DFT results

Crystal	Symmetry	Case	Theory	Remark	Fermi-contact hyperfine coupling a for silicon-29 [MHz]	Axial component b of the ²⁹Si hyperfine tensor (A∥ = a + 2b) [MHz]
alpha-quartz silica	-	Ag replacing Si, charge -2, spin 1/2, about C2 symmetry, nucleus: Si with 4 O at 1.59 to 1.62 Å, 6.23 Å from the atom with the most spin, mean of 2 alike	r2SCAN on HSE06 geometries	the isotropic part lacks core polarization	-1.16	-0.15
c-silicon	-	Sn–vacancy pair, charge -1, spin 1/2, about C2h symmetry, nucleus: Si with 3 Si at 2.34 to 2.40 Å and 1 Sn at 2.84 Å, with the most spin, mean of 4 alike	DD-PBE0 on HSE06 geometries	sensitive to the k-mesh; the isotropic part lacks core polarization	-124	-16.8
4H-silicon carbide	P6_3mc	interstitial H, 4H polytype, charge 0, spin 1/2, about C3v symmetry, nucleus: Si with 4 C at 1.88 to 1.89 Å, 2.48 Å from the atom with the most spin, mean of 3 alike	hybrid DFT (HSE06)	this charge is never the stable one; the isotropic part lacks core polarization	-15.6	-1.35
β-Si3N4	P63/m	interstitial H next to interstitial H, charge -1, spin 1/2, about Cs symmetry, nucleus: Si with 4 N at 1.71 to 1.74 Å, 5.58 Å from the atom with the most spin	PBEsol on HSE06 geometries	this charge is never the stable one; the isotropic part lacks core polarization	-15.8	-0.68
sinoite (disilicon dinitride oxide)	-	Cu replacing Si, charge -1, spin 1, about C1 symmetry, nucleus: Si with 1 O at 1.59 Å and 3 N at 1.74 Å, 3.06 Å from the atom with the most spin	hybrid DFT (HSE06)	the isotropic part lacks core polarization	-5.75	-1.20
zincblende GeSi	-	Ge vacancy paired with interstitial F, an ordered alloy, charge -2, spin 1/2, about Cs symmetry, nucleus: Si with 4 Ge at 2.40 Å, 6.13 Å from the atom with the most spin, mean of 2 alike	PBEsol on HSE06 geometries	the isotropic part lacks core polarization	-10.9	-0.99